Computed values

monoclinic ZrO2, Cl_O-Ge_Zr, ground-state structure at each charge state q by DFT-HSE06 (remark: not checked against measurements) -> E_f(strained) − E_f(unstrained) for q = -1 at EF = E_VBM, hydrostatic ΔV/V0 = -1.5% 200 meV, E_f(strained) − E_f(unstrained) for q = -1 at EF = E_VBM, hydrostatic ΔV/V0 = +1.5% -229 meV, formation enthalpy change of the defect in charge state -1 with +2% equibiaxial strain in the (001) plane, Fermi energy at the valence-band edge -557 meV, ΔE^f (q = -1, EF = Ev, σ ∥ [100], ε = -1%) 55 meV, ΔE^f (q = -1, EF = Ev, σ ∥ [100], ε = +1%) -71 meV
beta-Ga2O3 in C2/m, Mg on Ga's site next to Sn on Ga's site, in its lowest form at each charge by DFT-HSE06 (remark: the supercell may bias an open shell's anisotropy; not checked against measurements) -> E_f(strained) − E_f(unstrained) for q = +1 at EF = E_VBM, hydrostatic ΔV/V0 = -1.5% 168 meV, E_f(strained) − E_f(unstrained) for q = +1 at EF = E_VBM, hydrostatic ΔV/V0 = +1.5% -169 meV, formation enthalpy change of the defect in charge state +1 with -2% equibiaxial strain in the (001) plane, Fermi energy at the valence-band edge 301 meV, formation enthalpy change of the defect in charge state +1 with +2% equibiaxial strain in the (001) plane, Fermi energy at the valence-band edge -217 meV, ΔE^f (q = +1, EF = Ev, σ ∥ [100], ε = -1%) 31 meV, ΔE^f (q = +1, EF = Ev, σ ∥ [100], ε = +1%) -28 meV
cubic ZnTe, Co_Zn center, ground-state structure at each charge state q by DFT-HSE06 (remark: not checked against measurements) -> E_f(strained) − E_f(unstrained) for q = -1 at EF = E_VBM, hydrostatic ΔV/V0 = -1.5% -30 meV, E_f(strained) − E_f(unstrained) for q = -1 at EF = E_VBM, hydrostatic ΔV/V0 = +1.5% 27 meV, formation energy relative to the unstrained crystal at -2% biaxial strain in the (001) plane, most stable orientation, defect charge -1, Fermi energy at the valence band edge -102 meV, formation energy relative to the unstrained crystal at +2% biaxial strain in the (001) plane, most stable orientation, defect charge -1, Fermi energy at the valence band edge -74 meV, strain-induced shift in formation energy for the lowest-energy defect orientation, uniaxial stress along [110], -1% strain, q = -1, EF = E_VBM -62 meV, strain-induced shift in formation energy for the lowest-energy defect orientation, uniaxial stress along [110], +1% strain, q = -1, EF = E_VBM -24 meV
bixbyite In2O3, N_O-Ti_In, ground-state structure at each charge state q by DFT-HSE06 (remark: not checked against measurements) -> ΔEf (q = 0) at a hydrostatic volume change ΔV/V0 = -1.5% -107 meV, ΔEf (q = 0) at a hydrostatic volume change ΔV/V0 = +1.5% 103 meV, change in defect formation energy at -2% biaxial strain in the (001) plane, most favorable orientation, charge state 0 -157 meV, change in defect formation energy at +2% biaxial strain in the (001) plane, most favorable orientation, charge state 0 120 meV, formation energy at -1% strain under [110] uniaxial stress relative to the unstrained crystal, charge state 0, energetically most favourable orientation -30 meV, formation energy at +1% strain under [110] uniaxial stress relative to the unstrained crystal, charge state 0, energetically most favourable orientation 15 meV
rock-salt TaC in Fm-3m, Ni on Ta's site by DFT-PBEsol (remark: not checked against measurements) -> ΔE^f (hydrostatic, ΔV/V0 = -1.5%) -28 meV, ΔE^f (hydrostatic, ΔV/V0 = +1.5%) 14 meV, change in defect formation energy at +2% biaxial strain in the (001) plane -71 meV, formation energy change ΔE_form (uniaxial stress ∥ [100], -1% strain) -31 meV, formation energy change ΔE_form (uniaxial stress ∥ [100], +1% strain) -9 meV
CuAu-type In0.5Ga0.5As, Ag_Ga center, ordered alloy, ground-state structure in each charge state by DFT-HSE06 (remark: not checked against measurements) -> E_f(strained) − E_f(unstrained) for q = -1 at EF = E_VBM, hydrostatic ΔV/V0 = -1.5% 33 meV, E_f(strained) − E_f(unstrained) for q = -1 at EF = E_VBM, hydrostatic ΔV/V0 = +1.5% -34 meV, formation enthalpy change of the defect in charge state -1 with -2% equibiaxial strain in the (001) plane, Fermi energy at the valence-band edge 112 meV, formation enthalpy change of the defect in charge state -1 with +2% equibiaxial strain in the (001) plane, Fermi energy at the valence-band edge -155 meV, change in defect formation energy at -1% strain under uniaxial stress along [100] of the tetragonal cell for charge state -1, Fermi level at the VBM -11 meV, change in defect formation energy at +1% strain under uniaxial stress along [100] of the tetragonal cell for charge state -1, Fermi level at the VBM -64 meV
4H-SiC in #186, Si_C-V_C, ground-state structure at each charge state q by DFT-HSE06 (remark: not checked against measurements) -> E_f(strained) − E_f(unstrained) for q = +2 at EF = E_VBM, hydrostatic ΔV/V0 = -1.5% 305 meV, E_f(strained) − E_f(unstrained) for q = +2 at EF = E_VBM, hydrostatic ΔV/V0 = +1.5% -310 meV, formation enthalpy change of the defect in charge state +2 with -2% equibiaxial strain in the (001) plane, Fermi energy at the valence-band edge 696 meV, formation enthalpy change of the defect in charge state +2 with +2% equibiaxial strain in the (001) plane, Fermi energy at the valence-band edge -444 meV, strain-induced shift in formation energy for the lowest-energy defect orientation, uniaxial stress along [100], -1% strain, q = +2, EF = E_VBM 168 meV, strain-induced shift in formation energy for the lowest-energy defect orientation, uniaxial stress along [100], +1% strain, q = +2, EF = E_VBM -113 meV
wurtzite BeO in P63mc, B on Be's site next to B on Be's site, in its lowest form at each charge by DFT-HSE06 (remark: the pair may not be bound; not checked against measurements) -> E_f(strained) − E_f(unstrained) for q = +2 at EF = E_VBM, hydrostatic ΔV/V0 = -1.5% -76 meV, E_f(strained) − E_f(unstrained) for q = +2 at EF = E_VBM, hydrostatic ΔV/V0 = +1.5% 72 meV, formation enthalpy change of the defect in charge state +2 with -2% equibiaxial strain in the (001) plane, Fermi energy at the valence-band edge -136 meV, formation enthalpy change of the defect in charge state +2 with +2% equibiaxial strain in the (001) plane, Fermi energy at the valence-band edge 321 meV, strain-induced shift in formation energy for the lowest-energy defect orientation, uniaxial stress along [100], -1% strain, q = +2, EF = E_VBM -38 meV, strain-induced shift in formation energy for the lowest-energy defect orientation, uniaxial stress along [100], +1% strain, q = +2, EF = E_VBM 65 meV
wurtzite AlN, C_N-Hf_Al, ground-state structure at each charge state q by DFT-HSE06 (remark: not checked against measurements) -> E_f(strained) − E_f(unstrained) for q = -1 at EF = E_VBM, hydrostatic ΔV/V0 = -1.5% 270 meV, formation enthalpy change of the defect in charge state -1 with -2% equibiaxial strain in the (001) plane, Fermi energy at the valence-band edge 824 meV, strain-induced shift in formation energy for the lowest-energy defect orientation, uniaxial stress along [100], -1% strain, q = -1, EF = E_VBM 144 meV, strain-induced shift in formation energy for the lowest-energy defect orientation, uniaxial stress along [100], +1% strain, q = -1, EF = E_VBM -158 meV
beta-Si3N4, Hf_Si-Hf_Si, ground-state structure at each charge state q by DFT-HSE06 (remark: the supercell may bias an open shell's anisotropy; not checked against measurements) -> E_f(strained) − E_f(unstrained) for q = -1 at EF = E_VBM, hydrostatic ΔV/V0 = -1.5% 611 meV, E_f(strained) − E_f(unstrained) for q = -1 at EF = E_VBM, hydrostatic ΔV/V0 = +1.5% -603 meV, formation enthalpy change of the defect in charge state -1 with -2% equibiaxial strain in the (001) plane, Fermi energy at the valence-band edge 890 meV, formation enthalpy change of the defect in charge state -1 with +2% equibiaxial strain in the (001) plane, Fermi energy at the valence-band edge -969 meV, strain-induced shift in formation energy for the lowest-energy defect orientation, uniaxial stress along [100], -1% strain, q = -1, EF = E_VBM 48 meV, strain-induced shift in formation energy for the lowest-energy defect orientation, uniaxial stress along [100], +1% strain, q = -1, EF = E_VBM -183 meV
diamond cubic Si in #227, Pt_Si-Na_i, ground-state structure at each charge state q by DFT-HSE06 (remark: the spin is unsure) -> E_f(strained) − E_f(unstrained) for q = +1 at EF = E_VBM, hydrostatic ΔV/V0 = -1.5% 118 meV, E_f(strained) − E_f(unstrained) for q = +1 at EF = E_VBM, hydrostatic ΔV/V0 = +1.5% -115 meV, formation energy relative to the unstrained crystal at -2% biaxial strain in the (001) plane, most stable orientation, defect charge +1, Fermi energy at the valence band edge -20 meV, formation energy relative to the unstrained crystal at +2% biaxial strain in the (001) plane, most stable orientation, defect charge +1, Fermi energy at the valence band edge -179 meV, strain-induced shift in formation energy for the lowest-energy defect orientation, uniaxial stress along [110], -1% strain, q = +1, EF = E_VBM 49 meV, strain-induced shift in formation energy for the lowest-energy defect orientation, uniaxial stress along [110], +1% strain, q = +1, EF = E_VBM -80 meV
C in Fd-3m, B on C's site next to O on C's site, in its lowest form at each charge by DFT-HSE06 (remark: the spin is unsure) -> E_f(strained) − E_f(unstrained) for q = -1 at EF = E_VBM, hydrostatic ΔV/V0 = -1.5% 243 meV, E_f(strained) − E_f(unstrained) for q = -1 at EF = E_VBM, hydrostatic ΔV/V0 = +1.5% -242 meV, formation energy relative to the unstrained crystal at -2% biaxial strain in the (001) plane, most stable orientation, defect charge -1, Fermi energy at the valence band edge 224 meV, formation energy relative to the unstrained crystal at +2% biaxial strain in the (001) plane, most stable orientation, defect charge -1, Fermi energy at the valence band edge -933 meV, strain-induced shift in formation energy for the lowest-energy defect orientation, uniaxial stress along [110], -1% strain, q = -1, EF = E_VBM -60 meV, strain-induced shift in formation energy for the lowest-energy defect orientation, uniaxial stress along [110], +1% strain, q = -1, EF = E_VBM -275 meV
wurtzite GaN in #186, S_N-Zn_Ga, ground-state structure at each charge state q by DFT-HSE06 (remark: not checked against measurements) -> ΔEf (q = 0) at a hydrostatic volume change ΔV/V0 = -1.5% 250 meV, ΔEf (q = 0) at a hydrostatic volume change ΔV/V0 = +1.5% -244 meV, ΔE_form (-2% biaxial strain, (001) plane, q = 0) 484 meV, ΔE_form (+2% biaxial strain, (001) plane, q = 0) -477 meV, formation energy at -1% strain under [100] uniaxial stress relative to the unstrained crystal, charge state 0, energetically most favourable orientation 78 meV, formation energy at +1% strain under [100] uniaxial stress relative to the unstrained crystal, charge state 0, energetically most favourable orientation -88 meV
zinc-blende GaAs, N_As-Sn_Ga, ground-state structure at each charge state q by DFT-HSE06 (remark: the pair may not be bound) -> E_f(strained) − E_f(unstrained) for q = +1 at EF = E_VBM, hydrostatic ΔV/V0 = -1.5% -124 meV, E_f(strained) − E_f(unstrained) for q = +1 at EF = E_VBM, hydrostatic ΔV/V0 = +1.5% 120 meV, formation energy relative to the unstrained crystal at -2% biaxial strain in the (001) plane, most stable orientation, defect charge +1, Fermi energy at the valence band edge -118 meV, formation energy relative to the unstrained crystal at +2% biaxial strain in the (001) plane, most stable orientation, defect charge +1, Fermi energy at the valence band edge 312 meV, strain-induced shift in formation energy for the lowest-energy defect orientation, uniaxial stress along [110], -1% strain, q = +1, EF = E_VBM 10 meV, strain-induced shift in formation energy for the lowest-energy defect orientation, uniaxial stress along [110], +1% strain, q = +1, EF = E_VBM 76 meV
HfZrO4 in Pc, Al on Zr's site next to F on O's site, an ordered alloy, in its lowest form at each charge by DFT-HSE06 (remark: the supercell may bias an open shell's anisotropy; not checked against measurements) -> E_f(strained) − E_f(unstrained) for q = -1 at EF = E_VBM, hydrostatic ΔV/V0 = -1.5% -3 meV, E_f(strained) − E_f(unstrained) for q = -1 at EF = E_VBM, hydrostatic ΔV/V0 = +1.5% -8 meV, formation enthalpy change of the defect in charge state -1 with -2% equibiaxial strain in the (001) plane, Fermi energy at the valence-band edge -112 meV, formation enthalpy change of the defect in charge state -1 with +2% equibiaxial strain in the (001) plane, Fermi energy at the valence-band edge -19 meV, ΔE^f (q = -1, EF = Ev, σ ∥ [100], ε = -1%) -14 meV, ΔE^f (q = -1, EF = Ev, σ ∥ [100], ε = +1%) 0 meV
monoclinic HfO2 in P21/c, Mg on Hf's site next to Sn on Hf's site, in its lowest form at each charge by DFT-HSE06 (remark: not checked against measurements) -> ΔEf (q = 0) at a hydrostatic volume change ΔV/V0 = -1.5% -8 meV, ΔEf (q = 0) at a hydrostatic volume change ΔV/V0 = +1.5% 24 meV, ΔE_form (-2% biaxial strain, (001) plane, q = 0) -130 meV, ΔE_form (+2% biaxial strain, (001) plane, q = 0) 30 meV, strain-induced shift in formation energy for charge state q = 0, uniaxial stress along [100], ε = -1% 15 meV, strain-induced shift in formation energy for charge state q = 0, uniaxial stress along [100], ε = +1% -12 meV